First-principles data

We ran PBEsol ΔSCF on r2SCAN+rVV10 geometries on a C atom (bonded to 3 H and C) of intact adsorbed EtSH on hydroxylated α-Al2O3(1-102) surface with 4.1 terminal and 4.1 bridging OH groups per nm² (coverage 0.82 per nm²) (remark: its lab check passed, but had no case like this; at best metastable, as a reacted form is lower) and found that its BE(C 1s) relative to E_vac of the surface prior to adsorption (single-line experimental calibration) is 290.09 eV.
When scandium incorporated on the lithium sublattice (Sc_{Li}) in ferroelectric NbLiO3 is calculated with DFT-HSE06 (remark: a further charge may be stable), the highest stable charge state is 2 e and the lowest thermodynamically stable charge state is 0.00 e.
When the reaction Ni(Me-amd)2* → Ni(CH3NC(CH3)NCH2)(Me-amd)* + H* on Al/Ni-terminated NiAl(110) precovered with 21.9 Ni per nm² (1.64 nm² cell, Me-amd: N,N'-dimethylacetamidinate) is calculated with r2SCAN+rVV10//rev-vdW-DF2 (remark: the same calculation in rev-vdW-DF2 missed its lab check on clean surfaces' barriers; may include the slab's own magnetism; the program warned about an electronic state; the clean surface was searched harder than the layer; it binds differently on the clean surface), the E_TS(covered) − E_TS(clean), both relative to the gas phase is -1.15 eV.
When the etch step (*O)3SiF + HF(g) + H2O(g) → (*O)2SiF2 + *OH + H2O(g) (HF breaking the Si-O back bond, with H2O as the proton's relay; biaxially strained by -4%) on α-cristobalite SiO2(101) surface with 4.9 single silanols/nm² (1.50 nm² cell) is calculated with HSE06-D3(BJ)//r2SCAN+rVV10 (remark: r2SCAN+rVV10 missed its lab check on barriers), the ΔE‡ relative to the adsorbed reactants is 1.53 eV, the transition-state energy relative to the separated reactants is 0.31 eV and the backward activation energy E_a,b (adsorbed products as reference) is 0.34 eV.
We ran DFT-PBEsol on Co [P6_3/mmc] (in shear on (0001) along [2-1-10], other stresses relaxed) and found that its elastic strain energy per atom at a shear strain of 1.4% is 0.7 meV atom⁻¹, its elastic strain energy per atom at a shear strain of 3.5% is 4.4 meV atom⁻¹, its elastic strain energy per atom at a shear strain of 7% is 17.1 meV atom⁻¹ and its elastic strain energy per atom at a shear strain of 10.5% is 36.2 meV atom⁻¹.
We ran r2SCAN molecular dynamics on the recoil ejection of Br from the surface of rearranged form of bare monoclinic HfO2(001), then modified (O replaced by 2 Br: 0.9 per nm²) (kick along the outward normal to the Br atom, which has 1 Br-Hf bond to the surface and is outermost, 1.06 nm² cell at 0 K, one trajectory after a recoil of 6.005 eV) (remark: the fragment may still share charge with the slab where its flight was stopped) and found that its surface-normal KE of Br (t = 138.26 fs) is 1.21 eV.
When N2H4 adsorbate on a clean InP(110) substrate (coverage 0.68 per nm², intact) is calculated with r2SCAN+rVV10, the net atoms-in-molecules (Bader) charge on the adsorbate is 0.07 e and the adsorption-induced change in vacuum level, ΔE_vac is -0.30 eV.
When the reaction N2H4* → 2 NH2* on Mo(321) precovered with 6.3 I per nm² (1.11 nm² cell) is calculated with optB88-vdW//rev-vdW-DF2 (remark: the same calculation in rev-vdW-DF2 missed its lab check on clean surfaces' barriers; the barrier may be too high, as the path starts above the reactants' lowest state; any barrier to entering the layer is left out), the apparent activation barrier, referenced to the gas-phase reactant is -0.64 eV.
When Ir on Ga's site in InGaZnO4 [P2/m] (Ga and Zn ordered in rows, charge 0, spin 1, about Cs symmetry, nucleus: Zn with 4 O at 1.96 to 2.00 Å, 3.44 Å from the atom with the most spin, mean of 2 alike) is calculated with r2SCAN on HSE06 geometries (remark: the isotropic part lacks core polarization), the a_iso(⁶⁷Zn) is 4.74 MHz and the Zn-67 anisotropic HFCC A_dip (A∥ = A_iso + 2A_dip) is 0.61 MHz.
We ran DFT-HSE06 on C on N's site next to Ga on Al's site in wurtzite AlN [P63mc] (charge 0, spin 1/2, about C1 symmetry, nucleus: C with 1 Ga at 1.93 Å and 3 Al at 1.94 to 2.04 Å, part of the defect and with the most spin) and found that its smallest-magnitude principal value of the ¹³C hyperfine tensor is -32.3 MHz, its intermediate-magnitude principal value of the ¹³C hyperfine tensor is -32.6 MHz, its largest-magnitude principal component of the carbon-13 HFC tensor is 135 MHz and its core contribution to A_iso(¹³C) is -62.5 MHz.
We ran RPBE ΔSCF on r2SCAN+rVV10 geometries on a surface N atom (bonded to 5 Ti, and to Si of the adsorbate; 0.3 Å above the adsorbate-free surface's top heavy atom) beside intact adsorbed SiMeCl3 on clean TiN(100) surface (coverage 0.86 per nm²) (remark: its lab check passed, but had no case like this; at best metastable, as a reacted form is lower) and found that its BE(N 1s) relative to the Fermi edge with single-line experimental calibration is 397.56 eV and its N 1s BE shift from the substrate signal is 0.35 eV.
When the band of the antisymmetric deformation of CH3 bonded to N (mixed with the umbrella of CH3 bonded to N; the higher in wavenumber of 2 such; 2 modes per cell) at the reacting site before the step NMe2* + H* → HNMe2 (earlier: HNMe2 dissociates at a bond to H) on clean Ru(0001) surface (1.0 nm² cell) is calculated with rev-vdW-DF2 (remark: not checked against measurements), the I_IR per cell (E ⊥ surface) is 3.2 km/mol.